First-principles data

We ran r2SCAN+rVV10 on AuYBaTe₂S (space group Cmcm) and found that its VBM-referenced center of mass of the occupied Te 5s partial DOS is -10.96 eV, its per-atom electron population of the occupied Te(5p) states is 4.9, its VBM-referenced center of mass of the occupied Te 5p partial DOS is -2.42 eV, its per-atom electron population of the occupied S(3p) states is 4.9 and its VBM-referenced center of mass of the occupied S 3p partial DOS is -3.53 eV.
When PbNi₂Er₂ (space group Cmmm) is calculated with DFT-r2SCAN, the density of electronic states at εF is 0.57 per eV per atom.
When Y2CrAgC (space group P4/mmm) is calculated with DFT-r2SCAN, the EFG Vzz (Ag) is 5.59 ×10²¹ V/m², the asymmetry parameter of the electric field gradient at Ag is 0.00, the EFG Vzz (C) is -2.75 ×10²¹ V/m² and the asymmetry parameter of the electric field gradient at C is 0.00.
We ran r2SCAN+U on Co₃As₂O₈ (space group P2₁/c) and found that its per-atom electron population of the occupied Co(3d) states is 7.2, its VBM-referenced center of mass of the occupied Co 3d partial DOS is -2.63 eV, its per-atom electron population of the occupied As(4s) states is 0.5, its VBM-referenced center of mass of the occupied As 4s partial DOS is -9.59 eV, its per-atom electron population of the occupied As(4p) states is 1.2 and its VBM-referenced center of mass of the occupied As 4p partial DOS is -5.77 eV.
We ran DFT-r2SCAN on CdZnGa4S8 (space group P-4) and found that its avg. Bader charge (Cd) is 0.93 e, its avg. Bader charge (Zn) is 0.98 e, its avg. Bader charge (Ga) is 1.32 e and its avg. Bader charge (S) is -0.90 e.
When BaZn(CO3)F2 (space group P63/m) is calculated with DFT-r2SCAN, the B/G is 2.00, the longitudinal sound velocity vL is 4.84 km/s, the shear-wave speed cs is 2.65 km/s, the mean sound velocity vm is 2.96 km/s, the characteristic Debye temperature Θ is 380 K and the minimum lattice thermal conductivity is 1.0 W m-1 K-1.
We ran r2SCAN+rVV10 on UKCs₂Se₄ (space group P2/m) and found that its me* is 7.80 m₀.
We ran DFT-r2SCAN on Sn₂Co₃CuS₈ (space group Imm2) and found that its elastic modulus c11 is 151 GPa, its elastic modulus c12 is 44.9 GPa, its elastic modulus c13 is 55.7 GPa, its elastic modulus c22 is 173 GPa, its elastic modulus c23 is 68.1 GPa and its elastic modulus c33 is 146 GPa.
When Rh₂FeV (space group I4/mmm) is calculated with DFT-r2SCAN, the largest local spin moment inside an integration sphere is 3.19 μ_B.
We ran r2SCAN+rVV10 on In₂MgCuTe₄ (space group I4̄2m) and found that its ωp is 2.77 eV, its √⟨v_F²⟩ is 5.23 ×10⁵ m/s, its ρ·λ is 34.7 ×10⁻¹⁶ Ω m², its lowest free-carrier plasma energy is 2.31 eV, its maximum plasma frequency is 2.98 eV and its ρλ product along the best axis is 31.0 ×10⁻¹⁶ Ω m².
We ran DFT-HSE06 on ZnNdCsTe₃ (space group Cmcm) (remark: 4f levels left out) and found that its computed direct gap Eg^dir is 2.06 eV, its computed band-gap energy (incl. SOC) is 1.78 eV and its computed SOC-corrected minimum direct gap is 1.84 eV.
When CuHf₄Si₃ (space group Pmm2) is calculated with DFT-r2SCAN, the avg. Bader charge (Hf) is 1.39 e, the avg. Bader charge (Cu) is -1.32 e and the avg. Bader charge (Si) is -1.41 e.